Computed values

[ωB97X-D3(BJ)] MoOCl4 + Si2H6 → MoH(O)Cl3 + SiH3SiH2Cl (gas-phase ligand exchange): ΔS_rxn at 298 K and 1 bar = 33.1 J/(mol K), zero-point energy correction to the reaction enthalpy = 3.1 kJ mol⁻¹
[ωB97X-D3(BJ)] the gas-phase protolysis Ni(acac)2 + HCl → Ni(acac)Cl + Hacac, Hacac: acetylacetone (enol), acac: acetylacetonate (remark: a ground state's spin is unsure): ΔS_rxn at 298 K and 1 bar = 44.6 J/(mol K), zero-point energy correction to the reaction enthalpy = 11.6 kJ mol⁻¹
[ωB97X-D3(BJ)] the gas-phase reaction WCl5 + cyclo[NHSiH2NHSiH2] → W(NHSiH2NHSiH2Cl)Cl4, second reactant: a molecular model of a silazane ring of two Si; surface modeled: silicon nitride (remark: a structure keeps a stray imaginary mode): ΔS_rxn at 298 K and 1 bar = -153.5 J/(mol K), zero-point energy correction to the reaction enthalpy = 7.7 kJ mol⁻¹
[ωB97X-D3(BJ)] the gas-phase oxidative addition WCp2 + HCl → WHCp2Cl: ΔS_rxn at 298 K and 1 bar = -170.6 J/(mol K), zero-point energy correction to the reaction enthalpy = 18.0 kJ mol⁻¹
[ωB97X-D3(BJ)] gas-phase protolysis Pt(CH3)2(cod) + N2H4 → Pt(NH2NH)(CH3)(cod) + CH4, cod: 1,5-cyclooctadiene: ΔS_rxn at 298 K and 1 bar = -28.3 J/(mol K), zero-point energy correction to the reaction enthalpy = -3.5 kJ mol⁻¹
[ωB97X-D3(BJ)] gas-phase oxidative addition Rh(acac)(cod) + HCl → RhH(acac)(cod)Cl, acac: acetylacetonate, cod: 1,5-cyclooctadiene (remark: a species has a lower, rearranged form): ΔS_rxn at 298 K and 1 bar = -149.1 J/(mol K), zero-point energy correction to the reaction enthalpy = 13.5 kJ mol⁻¹
[ωB97X-D3(BJ)] gas-phase reaction Hf(CH3O)(MeCp)2(CH3) + cyclo[NHSiH2NHSiH2] → Hf(NHSiH2NHSiH2OCH3)(MeCp)2(CH3), second reactant: a molecular model of a silazane ring of two Si; surface modeled: silicon nitride (remark: a structure keeps a stray imaginary mode): ΔS_rxn at 298 K and 1 bar = -196.4 J/(mol K), zero-point energy correction to the reaction enthalpy = 10.6 kJ mol⁻¹
[ωB97X-D3(BJ)] gas-phase reaction HfI4 + SiH3OSiOSiH3 → Hf(SiI(OSiH3)2)I3, second reactant: a molecular model of a twofold Si, which is a silylene; surface modeled: silica (remark: the new group bends back onto the metal, which a surface may not allow; the bond is only partly broken in the product): ΔS_rxn at 298 K and 1 bar = -183.8 J/(mol K), zero-point energy correction to the reaction enthalpy = 6.5 kJ mol⁻¹
[ωB97X-D3(BJ)] gas-phase oxidative addition Ru(chd)(CO)2 + SiH2Cl2 → Ru(SiH2Cl)(chd)Cl(CO)2, chd: 1,3-cyclohexadiene: ΔS_rxn at 298 K and 1 bar = -174.9 J/(mol K), zero-point energy correction to the reaction enthalpy = 5.0 kJ mol⁻¹
[ωB97X-D3(BJ)] gas-phase reaction Si(OCH3)3(CH2CH2CH3) + Si(O)(OSiH3)2 → Si(OCH3)(OSiH3)2(OSi(OCH3)2(CH2CH2CH3)), second reactant: a molecular model of a silanone, which is an Si=O; surface modeled: silica: ΔS_rxn at 298 K and 1 bar = -204.0 J/(mol K), zero-point energy correction to the reaction enthalpy = 8.6 kJ mol⁻¹
[ωB97X-D3(BJ)] homogeneous gas-phase silylation step MoOCl3 + SiH4 → MoO(SiH3)Cl2 + HCl: ΔS_rxn at 298 K and 1 bar = 2.3 J/(mol K), zero-point energy correction to the reaction enthalpy = -1.6 kJ mol⁻¹
[ωB97X-D3(BJ)] the gas-phase silylation Rh(CH2CHCH2)3 + SiHCl3 → Rh(CH2CHCH2)2(SiCl3) + CH3CHCH2: ΔS_rxn at 298 K and 1 bar = 11.9 J/(mol K), zero-point energy correction to the reaction enthalpy = 2.0 kJ mol⁻¹
[ωB97X-D3(BJ)] bimolecular gas-phase insertion step SiH2 + AlH(CH3)2 → AlH(SiH2CH3)(CH3): ΔS_rxn at 298 K and 1 bar = -153.1 J/(mol K), zero-point energy correction to the reaction enthalpy = 18.7 kJ mol⁻¹
[ωB97X-D3(BJ)] gas-phase reaction MoF6 + Si(NH2)(OSiH3)3 → Mo(NH2)F5 + SiF(OSiH3)3, second reactant: a molecular model of an amino group on oxide; surface modeled: silicon oxynitride: ΔS_rxn at 298 K and 1 bar = 4.4 J/(mol K), zero-point energy correction to the reaction enthalpy = 3.5 kJ mol⁻¹
[ωB97X-D3(BJ) (ωB97X-V for some structures)] gas-phase reaction MoO2Br2 + Si(NH2)4 → MoO(NHSi(NH2)3)(OH)Br2, second reactant: a molecular model of an amino group; surface modeled: silicon nitride (remark: the new group bends back onto the metal, which a surface may not allow): ΔS_rxn at 298 K and 1 bar = -173.1 J/(mol K), zero-point energy correction to the reaction enthalpy = 3.4 kJ mol⁻¹
[ωB97X-D3(BJ)] protonolysis reaction WCl5(g) + CH3OH(g) → W(CH3O)Cl4(g) + HCl(g): ΔS_rxn at 298 K and 1 bar = -4.6 J/(mol K), zero-point energy correction to the reaction enthalpy = -9.5 kJ mol⁻¹